First-principles data

A neutral Y vacancy in YNi5B2 in Immm (32-atom cell, from the pure elements) was studied in MACE-MPA-0 (machine-learned potential), where its E$_f$ equals 4.59 eV. Within hybrid DFT (HSE06), neutral antisite Ge on the In sublattice (site 2 of 2) in SnIn$_2$GeTe$_4$ in P2/m (32-atom cell, from the pure elements) (remark: doubtful: it includes the strain energy of another functional's geometry) is found to have an E$_f$ of 0.62 eV. Within DFT-PBEsol, neutral B at an interstitial site in Ga$_5$ZnSc in P4/mmm (28-atom cell, from the pure elements) (remark: doubtful: two programs disagree under PBEsol) is found to have an E$_f$ of 1.17 eV. Within r2SCAN-L, a neutral S vacancy in HfZrCS in P-3m1 (32-atom cell, from the pure elements) (remark: doubtful: it includes the strain energy of another functional's geometry) is found to have an E$_f$ of 4.41 eV. A neutral Ag-site vacancy (site 2 of 4) in CuAg$_7$ in P4/mmm (32-atom cell, Cu-rich) was studied in r2SCAN+SOC (remark: doubtful: it includes the strain energy of another functional's geometry), where its E$_f$ equals 0.86 eV. Within DFT-PBEsol, a neutral S-site vacancy (site 4 of 8) in Sn$_3$HfS$_8$ in Pm (24-atom cell, from the pure elements) (remark: doubtful: it includes the strain energy of another functional's geometry) is found to have an E$_f$ of 1.30 eV. A neutral Ru-site vacancy in RuTi$_2$ in P4/mmm (24-atom cell, Ti-rich) was studied in vdW-DF3-opt1 (remark: doubtful: it includes the strain energy of another functional's geometry), where its E$_f$ equals 1.46 eV. A neutral I vacancy (3-fold site) in vacancy-ordered double perovskite Rb2TeI6 in P4/mnc (36-atom cell, from the pure elements) was studied in DFT-PBEsol, where its E$_f$ equals 1.29 eV. A neutral Al-site vacancy (site 2 of 3) in Al$_6$Ni$_3$Co$_2$Ru in I4mm (24-atom cell, from the pure elements) was studied in hybrid DFT (HSE06) (remark: doubtful: it includes the strain energy of another functional's geometry), where its E$_f$ equals 3.54 eV. A neutral Zn-on-Ga antisite in TiRh4Zn2Ga in P4/mmm (32-atom cell, from the pure elements) was studied in DFT (r2SCAN), where its E$_f$ equals 0.73 eV. Neutral antisite As on the P sublattice (site 2 of 6) in Ga$_2$In$_2$P$_3$As in Pm (32-atom cell, from the pure elements) was studied in DFT-PBEsol, where its E$_f$ equals 0.09 eV. Within DFT (r2SCAN), a neutral N vacancy in c-Zr3N4 in I-43d (28-atom cell, Zr-rich) is found to have an E$_f$ of 0.14 eV. A neutral C self-interstitial in Cr$_4$Nb$_4$CN$_3$ in Amm2 (24-atom cell, from the pure elements) was studied in DFT-PBEsol, where its E$_f$ equals 0.82 eV. A neutral Ti vacancy in TiPd3Zn2 in P4/mmm (24-atom cell, from the pure elements) was studied in DFT-PBEsol, where its E$_f$ equals 2.29 eV. Neutral antisite Co on the Fe sublattice (next to 4 B, 1 Co, 7 Fe and 3 Mn) in CoFe$_6$MnB$_4$ in Cmm2 (36-atom cell, from the pure elements) was studied in DFT (r2SCAN), where its E$_f$ equals 0.04 eV. Within DFT-PBEsol, a neutral As-site vacancy (next to 6 Cu and 1 Mg) in CuMgAs in P3m1 (54-atom cell, from the pure elements) is found to have an E$_f$ of 1.91 eV. A neutral O vacancy (site 3 of 3) in Y2ZrO5 in C2/c (32-atom cell, from the pure elements) was studied in DFT-PBEsol, where its E$_f$ equals 6.77 eV. Within DFT (r2SCAN), a neutral Cu interstitial in Mg4CdZn3O8 in P3m1 (48-atom cell, from the pure elements) is found to have an E$_f$ of 2.59 eV. Neutral Li at an interstitial site in InPt$_2$Hf$_2$Sb in Fdd2 (24-atom cell, from the pure elements) was studied in hybrid DFT (HSE06) (remark: doubtful: it includes the strain energy of another functional's geometry), where its E$_f$ equals 0.63 eV. A neutral Sr-site vacancy (12-fold site) in LaSrO in P-1 (36-atom cell, from the pure elements) was studied in DFT-PBEsol, where its E$_f$ equals 1.04 eV. Neutral antisite Bi on the Yb sublattice in Bi$_2$YbO$_4$Br in P4/mmm (32-atom cell, from the pure elements) was studied in SevenNet-l3i5 (machine-learned potential) (remark: doubtful: the result may have an error that comes from the set-up or the analysis), where its E$_f$ equals 2.06 eV. Neutral antisite Sc on the Pt sublattice (next to 2 Si) in Pt$_7$Sc$_3$Si$_4$ in P-1 (28-atom cell, from the pure elements) was studied in PET-OMat-S (machine-learned potential), where its E$_f$ equals 0.70 eV. Neutral antisite Ni on the Ti sublattice in CuNi$_3$Ti$_2$ in P-3m1 (36-atom cell, from the pure elements) was studied in vdW-DF2 (remark: doubtful: it includes the strain energy of another functional's geometry), where its E$_f$ equals -0.28 eV. Within hybrid DFT (HSE06), a neutral Mg vacancy in Ba2MgP2 in Ibam (30-atom cell, from the pure elements) (remark: doubtful: it includes the strain energy of another functional's geometry) is found to have an E$_f$ of 3.42 eV. A neutral Ga-site vacancy in Ga$_2$CdSiO$_6$ in P-3m1 (40-atom cell, from the pure elements) was studied in hybrid DFT (HSE06) (remark: doubtful: it includes the strain energy of another functional's geometry), where its E$_f$ equals 9.47 eV. A neutral Pb-site vacancy in PbSr$_3$Te$_4$ in P4/mmm (32-atom cell, from the pure elements) was studied in DFT-PBEsol, where its E$_f$ equals 2.67 eV. A neutral Pd-site vacancy in GaPdY$_2$ in Fm-3m (32-atom cell, from the pure elements) was studied in DFT-PBEsol, where its E$_f$ equals 1.97 eV. A neutral Ni-site vacancy (next to 8 Al) in Al$_5$CuNi$_3$Ir in P4mm (40-atom cell, from the pure elements) was studied in r2SCAN+rVV10, where its E$_f$ equals 1.24 eV. A neutral S-site vacancy (next to 2 Pd and 1 S) in PdPtS$_4$ in P2$_1$/c (24-atom cell, from the pure elements) was studied in LAK (remark: doubtful: it includes the strain energy of another functional's geometry), where its E$_f$ equals 1.57 eV. Within optB88-vdW, a neutral Sn-site vacancy in SnPdS in P2$_1$3 (24-atom cell, from the pure elements) (remark: doubtful: it includes the strain energy of another functional's geometry) is found to have an E$_f$ of 2.78 eV. A neutral Se vacancy (6-fold site) in Ge7SSe2Te4 in Cm (42-atom cell, from the pure elements) was studied in DFT (LDA) (remark: doubtful: it includes the strain energy of another functional's geometry), where its E$_f$ equals 2.80 eV. Within hybrid DFT (HSE06), a neutral Si vacancy (5-fold site) in ThOsSi3 in I4mm (25-atom cell, from the pure elements) (remark: doubtful: it includes the strain energy of another functional's geometry) is found to have an E$_f$ of 2.00 eV.